First-principles data

DFT-PBEsol predicts that RhPb (space group P63/mmc) has a density of states at the Fermi level of 0.428 states/eV per atom and an average Fermi velocity of 6.810 10⁵ m/s.
DFT-PBE gives rhombohedral ordered Hf0.5Zr0.5Se2 (space group R-3m) (+1% isotropic strain within the (0001) plane) a density of states at the Fermi level of 0.284 states/eV per atom.
When Ni (Fm-3m) is measured, the shear modulus is 80 GPa, the Young's modulus is 207 GPa and the C11 is 261 GPa. DFT-PBEsol gives Ni (space group Fm-3m) a density of states at the Fermi level of 1.655 states/eV per atom, an average Fermi velocity of 2.939 10⁵ m/s, a spin polarization around the Fermi energy of -80.55 %, a Voigt–Reuss–Hill shear modulus of 107.2 GPa, a Young's modulus E in the Hill approximation of 277.9 GPa and an elastic stiffness coefficient c11 of 314.4 GPa.
r2SCAN+SOC gives TaP (space group P-6m2) (on the lattice of MoP) a density of states at the Fermi level of 0.149 states/eV per atom.
DFT-r2SCAN gives rhombohedral NiAg (space group R-3m) (+1% isotropic strain within the (11-20) plane) a density of states at the Fermi level of 0.975 states/eV per atom and an average Fermi velocity of 3.418 10⁵ m/s.
optB88-vdW predicts that orthorhombic CoPtPdZn (space group Pmm2) has a density of states at the Fermi level of 0.962 states/eV per atom, an average Fermi velocity of 2.536 10⁵ m/s, a spin polarization around the Fermi energy of -72.81 % and a maximum local spin moment of 1.884 μB.
DFT (LDA) predicts that a sheet of Ga2Sb2SeS2Te3 (remark: doubtful) has a density of states at the Fermi level of 0.415 states/eV per atom.
DFT-PBE gives cubic Pb2TiRuO6 (space group Fm-3m) (lattice fixed to that of Ba2TiRuO6) a density of states at the Fermi level of 0.261 states/eV per atom, a spin polarization around the Fermi energy of -99.85 % and a maximum local spin moment of 1.076 μB.